Computed values

A Cl atom (bonded to Zn of the surface; accepting an H bond from O) of reacted SiHCl3 (split into Cl2HSi (on O) and Cl (on Zn)) on hydroxylated wurtzite ZnO(0001), with 5.6 bridging OH per nm² (coverage 0.92 per nm²) was studied in r2SCAN+rVV10 (remark: the slab has an unscreened polarization field; other products may be lower), where its bond length Cl-Zn (to the surface) equals 2.27 Å, its hydrogen-bond length from H to its acceptor (accepted from O) equals 2.32 Å and its height above the adsorbate-free surface's top heavy atom equals 0.9 Å.